OH-terminated amorphous SiO2 (4.1 OH nm⁻²), reaction [C11H19O2]* + Mo(CO)6 → [C11H19O2]Mo(CO)5* + CO at a full inhibitor layer of 2,2,6,6-tetramethyl-3,5-heptanedione (enol) (bound by Hthd + OH* → C11H19O2* + H2O; 1.4 per nm²), less one molecule per cell,, 1.45 nm² cell
functional: HSE06-D3(BJ)//r2SCAN+rVV10
remark: not checked against measurements; from a constrained structure, not a true saddle; one patch of a glass that a learned potential made; the slab has a lower form
ETS relative to the separated reactants: 1.98 eV
activation energy from the adsorbed state: 2.90 eV

bare W(110), reaction Hf(NMe2)4 → C8H23HfN4* + H* (by C-H scission; Hf(NMe2)4 = tetrakis(dimethylamido)hafnium) at a full inhibitor layer of C6H6 (bound by C6H6 → C6H5* + ½ H2; 2.7 per nm²), 1.48 nm² cell
functional: rev-vdW-DF2//r2SCAN+rVV10
remark: not checked against measurements
ETS relative to the separated reactants: 0.74 eV
activation energy from the adsorbed state: 1.54 eV
shift of the transition-state energy by the inhibitor, inhibited less uninhibited surface, each at its best site: 3.78 eV

amorphous Si3N4 with 4.3 NH2 and 4.3 NH per nm², reaction N-H* + MoCl5 → N-MoCl4* + HCl at a full inhibitor layer of benzoic acid (bound by PhCOOH + NH2* → C7H5O2* + NH3; 4.3 per nm²), 1.16 nm² cell
functional: HSE06-D3(BJ)//r2SCAN+rVV10
remark: not checked against measurements; a higher saddle may lie on the way; an unconfirmed saddle; its edge-sharing tetrahedra may be unusually reactive; one patch of a glass that a learned potential made; the slab has a lower form
ETS relative to the separated reactants: 1.57 eV
shift of the transition-state energy by the inhibitor, inhibited less uninhibited surface, each at its best site: 2.84 eV

OH-terminated amorphous HfO2 (6.7 OH nm⁻²), reaction Hf(NMe2)4 → HfC8H24N4(H)* (in which the surface's O-H bond parts, with what it took from the surface in brackets; Hf(NMe2)4 = tetrakis(dimethylamido)hafnium) at a full inhibitor layer of trimethoxy(phenyl)silane (bound by SiPh(OMe)3 + H* → SiC8H11O2* + CH4O; 2.5 per nm²), less one molecule per cell,, 1.19 nm² cell
functional: r2SCAN+rVV10
remark: not checked against measurements; one patch of a glass that a learned potential made; the reference layer relaxed to a lower form
ETS relative to the separated reactants: -0.56 eV
activation energy from the adsorbed state: 0.42 eV
shift of the transition-state energy by the inhibitor, inhibited less uninhibited surface, each at its best site: 1.90 eV

bare (100) face of TiN, reaction Ru(EtCp)(dmpd) → Ru(dmpd)* + EtCp* (Ru(EtCp)(dmpd) = (2,4-dimethylpentadienyl)(ethylcyclopentadienyl)ruthenium) at a full inhibitor layer of trimethoxy(propyl)silane (bound by Si(nPr)(OMe)3 → SiC5H13O2* + CH3O*; 1.7 per nm²), 1.78 nm² cell
functional: rev-vdW-DF2//r2SCAN+rVV10
remark: not checked against measurements; from a constrained structure, not a true saddle
ETS relative to the separated reactants: 2.97 eV
shift of the transition-state energy by the inhibitor, inhibited less uninhibited surface, each at its best site: 2.35 eV

clean Cu(111) surface, reaction Ru(EtCp)2 → Ru(EtCp)* + EtCp* (Ru(EtCp)2 = bis(ethylcyclopentadienyl)ruthenium) at a full inhibitor layer of pyrrole (bound by pyrrole → C4H4N* + ½ H2; 4.0 per nm²), 1.48 nm² cell
functional: optB88-vdW//r2SCAN+rVV10
remark: not checked against measurements; from a constrained structure, not a true saddle; the inhibitors move aside, over an unknown barrier
ETS relative to the separated reactants: 2.51 eV
activation energy from the adsorbed state: 3.75 eV
shift of the transition-state energy by the inhibitor, inhibited less uninhibited surface, each at its best site: 2.74 eV

bare (001) face of TiSi2 in the C54 structure (Strukturbericht notation), reaction MoCl5 → MoCl4* + Cl* at a full inhibitor layer of aniline (bound by aniline → C6H6N* + H*; 4.5 per nm²), 1.57 nm² cell
functional: optB88-vdW//r2SCAN+rVV10
remark: not checked against measurements; from a constrained structure, not a true saddle; its electronic state is in doubt; other bonds change too; the inhibitors move aside, over an unknown barrier; the slab has a lower form; the top may be a constrained point on the way into the layer
ETS relative to the separated reactants: 1.60 eV
shift of the transition-state energy by the inhibitor, inhibited less uninhibited surface, each at its best site: 8.40 eV

OH-terminated amorphous TiO2 (4.1 OH nm⁻²), reaction O-H* + HfCl4 → O-HfCl3* + HCl at a full inhibitor layer of butylphosphonic acid (bound by BuPO3H2 + OH* → PC4H10O3* + H2O; 3.4 per nm²), 1.46 nm² cell
functional: ωB97M-V//r2SCAN+rVV10
remark: not checked against measurements; a surface atom is drawn up, over an unknown barrier; from a constrained structure, not a true saddle; one patch of a glass that a learned potential made
ETS relative to the separated reactants: 1.57 eV
activation energy from the adsorbed state: 3.37 eV
shift of the transition-state energy by the inhibitor, inhibited less uninhibited surface, each at its best site: 3.00 eV